r2SCAN run on germanium [#227], helium interstitial at the Lomer edge dislocation, Burgers vector 1/2⟨110⟩, line along ⟨110⟩, glide plane (001), core structure: 5/7 ring, one defect per 16.1 Å of line (remark: the crystal between the cell's cores is strongly sheared) finished: distance from He to its nearest atom (at the core, charge 0) = 2.90 Å, Löwdin charge of He (at the core, charge 0) = 0.03 e, distance of its best site from the core's centre (charge 0) = 0.0 Å, excess Voronoi volume of its best site in the clean core (charge 0) = 5.8 %